First-principles data

Compound & System & Method & Remark & ¹⁷O C_Q [MHz] \\
\hline
amorphous InGaZnO4 (cooled at 270 K/ps) & O atom (bonded to 2 In, 1 Ga and 1 Zn; 2.53 Å from the defect) at an O vacancy holding two H (charge +2; as one H on metal and a hydroxyl; the missing O was bonded to 2 In and 2 Ga; nearest metals Ga at 1.8 Å, In at 2.0 Å, Ga at 2.4 Å, In at 2.6 Å and In at 3.7 Å) & LAK on r2SCAN geometries & such values missed their lab check; a learned potential made the glass & 4.04 \\